Computed values

Ca3LaGaSb4 in P21/c; r²SCAN; computed electronic band gap: 0.2 eV
dreyerite (BiVO₄); G0W0 with spin-orbit coupling; computed electronic band gap: 4.0 eV
ScHf2N in P63/mmc; r²SCAN; computed electronic band gap: 0.0 eV
BiNbO4 in C2/c; HSE; computed electronic band gap: 3.7 eV; vs expt.: BiNbO4 (phase not stated): band gap = 2.6 eV
In₂MoO₅ in P2₁/c; HSE; computed electronic band gap: 0.5 eV
Cs₈CrAs₁₄O₄ in C2, start: HSE06; GW (G0W0@HSE06); computed electronic band gap: 2.2 eV
ScGaN₂ in Pna2₁; r²SCAN; computed electronic band gap: 3.6 eV
YbBeCl₄ in Pnna; DD-r2SCANH with spin-orbit coupling; computed electronic band gap: 5.4 eV
Sc₃Al₅O₁₂ in Ia3̄d; r²SCAN; computed electronic band gap: 4.5 eV
Li₇SbS₂ in Imm2; HSE; computed electronic band gap: 1.6 eV
Cd₂NiO₂(OH)₂ in R3̄m; HSE; computed electronic band gap: 2.3 eV
LiWN₂ in P6₃/mmc; r²SCAN; computed electronic band gap: 0.0 eV
K₂PdH₄ in I4/mmm; HSE; computed electronic band gap: 3.9 eV
MgScAlSe₄ in Imma; HSE; computed electronic band gap: 1.4 eV
InAlNbSe5 in C2/m; r2SCAN+rVV10; computed electronic band gap: 0.0 eV
CuNi₄Se₅ in Pnma; r2SCAN+rVV10; computed electronic band gap: 0.0 eV